Calculated properties

Ni12Pt2Si7 in P-6 by r²SCAN => ρ × λ (worst axis) 18.5 ×10⁻¹⁶ Ω m²
Au₅GeSr₂ in No. 107 by r²SCAN => real part of the dielectric function at 633 nm -6.2, absorptive part ε_2 of the complex permittivity for 633 nm light 14
S₄Sc₆Sn in No. 63 by r²SCAN => shear elastic modulus 42.9 GPa, Young's modulus (Y) 112 GPa, Poisson's ratio ν 0.30, density ρ 4.01 g/cm3, bulk modulus of elasticity 93.5 GPa, universal elastic anisotropy (A_U) 0.84
AgCl₄IRb₂ in No. 15 by r2SCAN+rVV10 => formation energy from the elements -1.30 eV per atom
Ag₁₅In₄Sb in No. 123 by r²SCAN => density of states at the Fermi level 0.27 per eV per atom
Br₅CuRb₃ in No. 72 by r2SCAN+rVV10 => energy above hull (E_hull) 15 meV per atom, atomisation energy per atom 3.02 eV per atom, density ρ 3.94 g/cm3
RbOs2O6 in Fd-3m by r²SCAN => reflectance at a wavelength of 450 nm 23 %, reflectance at a wavelength of 550 nm 22 %, reflectance at a wavelength of 633 nm 52 %, reflectance at a wavelength of 650 nm 59 %
La6Sb3As2P in C2/m by HSE06 => computed fundamental gap including spin–orbit effects 0.00 eV
C₅H₄O₃ in No. 19 by r2SCAN+rVV10 => mean atoms-in-molecules (AIM) charge on C 0.63 e, mean atoms-in-molecules (AIM) charge on H 0.11 e, mean atoms-in-molecules (AIM) charge on O -1.19 e
Hf2V3Ru in P63/mmc by r²SCAN => density of states at the Fermi level 0.60 per eV per atom
Au₃InSn₃ in No. 148 by r²SCAN => interband ε_2 at 0.5 eV 129, interband ε_2 at 0.75 eV 89, interband ε_2 at 1 eV 65, interband ε_2 at 1.25 eV 43, interband ε_2 at 1.5 eV 34, interband ε_2 at 2 eV 21
ReH₇C₂O₅ in No. 2 by HSE06 => computed electronic band gap 4.77 eV